At the RPBE//PBE0-D3(BJ) level, the gas-phase reaction Ir2Cl6 → 2 IrCl3 (remark: not checked against measurements; an entropy counts only the lowest spin's states; a ground state's spin is unsure) shows a ΔH_diss(298 K) of 178.7 kJ mol⁻¹.

According to ωB97M(2)//PBE0-D3(BJ), the gas-phase reaction [Zr(vinyl)4]2 → 2 Zr(vinyl)4 (remark: not checked against measurements) has an enthalpy of dissociation at 298 K of 90.4 kJ mol⁻¹.